Task: estimate the r2SCAN+rVV10 result for Ba2LaInTe5 in Cmc2_1.
Answer: formation enthalpy -1.6 eV per atom

Q: What does HSE06 + spin-orbit coupling give for holes in alpha-Sr2V2O7 in P-1 (remark: The holes are so heavy that they may hop rather than move in bands, which the calculation assumes)?
A: The thermoelectric power at 600 K and a carrier density of 1e+18 cm⁻³ is 824 μV/K, the thermoelectric power at 600 K and a carrier density of 1e+19 cm⁻³ is 626 μV/K, the thermoelectric power at 600 K and a carrier density of 1e+20 cm⁻³ is 428 μV/K and the thermoelectric power at 600 K and a carrier density of 1e+21 cm⁻³ is 232 μV/K.

Q: What does HSE06 + spin-orbit coupling give for electrons in Sr2Cu2ZnO2Se2 in I4/mmm?
A: The thermoelectric power at 600 K and a carrier density of 1e+18 cm⁻³ is -374 μV/K, the thermoelectric power at 600 K and a carrier density of 1e+19 cm⁻³ is -187 μV/K and the thermoelectric power at 600 K and a carrier density of 1e+20 cm⁻³ is -59 μV/K.

Task: estimate the r2SCAN and r2SCAN+rVV10 result for KSbSe2 in P-1.
Answer: high-frequency dielectric constant ε∞ 6.62, lattice contribution to the permittivity ε_latt 19.1, optical refractive index 2.57, n_max − n_min 0.680, reflectivity below the band gap 0.194 and optical polarizability 18.8 Å³ per formula unit

Task: estimate the r2SCAN+rVV10 result for CdIn2SnAs4 in I-42m (remark: may be too low, without LO-TO splitting).
Answer: phonon cutoff frequency 232 cm-1

Task: estimate the r2SCAN result for SrNi2P2 in I4/mmm.
Answer: u_rms,∥c(Sr, 298 K) 0.094 Å, rms displacement of Sr perpendicular to c at 298 K 0.090 Å, u_rms,∥c(Ni, 298 K) 0.106 Å, rms displacement of Ni perpendicular to c at 298 K 0.089 Å, u_rms,∥c(P, 298 K) 0.102 Å and rms displacement of P perpendicular to c at 298 K 0.085 Å

Q: What does r2SCAN+U give for MgCrSF5 in P-1?
A: The formation enthalpy is -2.8 eV per atom.

Task: estimate the r2SCAN result for CsSi(P2O7)F in P2_1.
Answer: refractive index for polarisation parallel to the b-axis 1.525, refractive index for light polarized at θ = 14° from z and φ = 180° from x 1.532 and refractive index for light polarized at θ = 76° from z and φ = 0° from x 1.542

Q: What does r2SCAN give for SrPt2S4 in P21/m (remark: without LO-TO splitting)?
A: The highest Γ-point phonon frequency is 469 cm-1.

Task: estimate the r2SCAN result for YbPdGa2 in Cmcm.
Answer: one-dimensional rms displacement of Yb atoms at 0 K 0.037 Å, one-dimensional rms displacement of Pd atoms at 0 K 0.040 Å and one-dimensional rms displacement of Ga atoms at 0 K 0.045 Å

Task: estimate the r2SCAN+U and HSE06 result for Mg2CrV3O8 in R-3.
Answer: low-frequency dielectric constant 11

Task: estimate the r2SCAN result for Bi2O(PO4) in C2/c.
Answer: average self-force constant of Bi 183 N/m, average self-force constant of P 946 N/m and average self-force constant of O 272 N/m

Q: What does r2SCAN give for LaSi3N5 in P2_12_12_1?
A: The max. polar LO freq. is 1218 cm-1.

Q: What does r2SCAN+rVV10 give for RbAuBr3 in C2/m (remark: without LO-TO splitting)?
A: The highest Γ-point phonon frequency is 237 cm-1.

Q: What does HSE06 + spin-orbit coupling give for electrons in Zr3SiO8 in I-42m?
A: The thermoelectric power at 900 K and a carrier density of 1e+18 cm⁻³ is -819 μV/K, the thermoelectric power at 900 K and a carrier density of 1e+19 cm⁻³ is -621 μV/K, the thermoelectric power at 900 K and a carrier density of 1e+20 cm⁻³ is -423 μV/K and the thermoelectric power at 900 K and a carrier density of 1e+21 cm⁻³ is -232 μV/K.

Task: estimate the r2SCAN result for silver indium tungsten oxide in P2/c.
Answer: pressure shift rate of the highest-frequency vibrational mode 1.3 cm-1/GPa, γi of the highest-frequency mode 0.16, min. Grüneisen γ (modes ≥ 50 cm-1) -0.1 and volumetric elastic modulus 110 GPa